Calculated properties

r2SCAN on r2SCAN+rVV10 geometries predicts that a surface Ti atom (bonded to 7 Si, and to Cl and Al of the adsorbate; level with the adsorbate-free surface's top heavy atom) beside intact adsorbed AlCl3 on pristine C54 TiSi2(001) (coverage 0.64 × 10¹⁴ cm⁻²) (remark: the thin slab distorts; the surface is metastable, as it has a lower form; at best metastable, as a reacted form is lower; a bond of the surface opens) has a Bader atomic charge q(Ti) in the electronic ground state of 1.27 e and a Bader charge on Ti in the core-hole state, including the charge of the hole of 0.86 e. r2SCAN on r2SCAN+rVV10 geometries gives a surface Ti atom (bonded to 3 O, and to 2 O of the adsorbate; 0.9 Å above the adsorbate-free surface's top heavy atom) beside reacted H2O2 (split into 2 × OH (on Ti)) on O-terminated TiN(111) (1 ML of O on the sites of the next N layer, with H on one third of the O atoms) (coverage 1.08 × 10¹⁴ cm⁻²) (remark: an idealized termination; other products may be lower) a Bader atomic charge q(Ti) in the electronic ground state of 2.27 e and a Bader charge on Ti in the core-hole state, including the charge of the hole of 1.91 e.